With r²SCAN-D4//ωB97X-D3(BJ), we obtain for the dissociation of gaseous SnF(NH2) into SnF and NH2 (remark: not checked against measurements) a bond strength (BDE, 0 K) of 3.24 eV.
With B2GP-PLYP-D3(BJ)//ωB97X-D3(BJ), we obtain for the dissociation of PO2F into POF and O in the gas phase (remark: not checked against measurements) a bond strength (BDE, 0 K) of 4.63 eV.
With B2GP-PLYP-D3(BJ)//ωB97X-D3(BJ), we obtain for the dissociation of gaseous AlCl2(PH3) into AlCl2 and PH3 (remark: not checked against measurements) a bond strength (BDE, 0 K) of 0.55 eV.
Calculations on the gas-phase dissociation CoF2(NH2) → CoF2 + NH2 with ωB97M-V//ωB97X-D3(BJ) (remark: not checked against measurements) yield a bond strength (BDE, 0 K) of 1.51 eV.
Calculations on the gas-phase dissociation CF3C≡CH → CF3CC + H (parent molecule: 3,3,3-trifluoropropyne) with B2GP-PLYP-D3(BJ)//ωB97X-D3(BJ) (remark: not checked against measurements) yield a bond strength (BDE, 0 K) of 5.82 eV.
With PBE0-D3(BJ)//ωB97X-D3(BJ), we obtain for the gas-phase dissociation Si(CH2SiMe3)(OMe)3 → Si(CH2SiMe3)(OMe)2 + OCH3 (remark: not checked against measurements) a bond strength (BDE, 0 K) of 4.92 eV.
Calculations on the dissociation of Si(O)HBr into SiOBr and H in the gas phase with r²SCAN-D4//ωB97X-D3(BJ) (remark: not checked against measurements) yield a bond strength (BDE, 0 K) of 3.29 eV.
Calculations on the dissociation of gaseous Si(SiCl3)Cl into SiCl and SiCl3 with r²SCAN-D4//ωB97X-D3(BJ) (remark: not checked against measurements) yield a bond strength (BDE, 0 K) of 2.34 eV.
With CCSD(T)//ωB97X-D3(BJ), we obtain for the dissociation of ZnFI into ZnI and F in the gas phase (remark: not checked against measurements) a bond strength (BDE, 0 K) of 5.21 eV.
With PBE0-D3(BJ)//ωB97X-D3(BJ), we obtain for the gas-phase dissociation SnEt2Cl2 → SnEtCl2 + C2H5 (remark: not checked against measurements) a bond strength (BDE, 0 K) of 2.57 eV.
Calculations on the gas-phase dissociation GeMe2Br → GeMeBr + CH3 with B2GP-PLYP-D3(BJ)//ωB97X-D3(BJ) (remark: not checked against measurements) yield a bond strength (BDE, 0 K) of 1.71 eV.
Calculations on the dissociation of IrOCl4 into IrCl4 and O in the gas phase with PBE0-D3(BJ)//ωB97X-D3(BJ) (remark: not checked against measurements) yield a bond strength (BDE, 0 K) of 2.92 eV.
Calculations on the dissociation of gaseous SbO(OH) into SbO and OH with B2GP-PLYP-D3(BJ)//ωB97X-D3(BJ) (remark: not checked against measurements) yield a bond strength (BDE, 0 K) of 3.62 eV.
With CCSD(T)//ωB97X-D3(BJ), we obtain for the dissociation of LaFCl2 into LaCl2 and F in the gas phase (remark: not checked against measurements) a bond strength (BDE, 0 K) of 6.81 eV.
Calculations on the gas-phase dissociation IrMe(CO)3 → Ir(CO)3 + CH3 with r²SCAN-D4//ωB97X-D3(BJ) (remark: not checked against measurements) yield a bond strength (BDE, 0 K) of 2.56 eV.
Calculations on the gas-phase dissociation Rh(NH2)(OAc)2 → Rh(NH2)(OAc) + OAc with r²SCAN-D4//ωB97X-D3(BJ) (remark: not checked against measurements) yield a bond strength (BDE, 0 K) of 3.26 eV.